Simulation summary

* InGaZnO4 quenched into the amorphous state at 270 K ps⁻¹, In atom (bonded to 6 O; to 5 O without the defect; 2.71 Å from the defect) at interstitial H (charge -1; as a hydroxyl; nearest metals Zn at 2.6 Å, In at 2.6 Å, In at 2.7 Å, Ga at 3.0 Å and In at 3.4 Å): HSE06 on r2SCAN geometries (remark: such values missed their lab check, which had only other elements; a learned potential made the glass; metals trap two of the electrons, and in HSE06 such forms are almost never as stable as charge +1) indium-115 quadrupolar coupling C_Q 261 MHz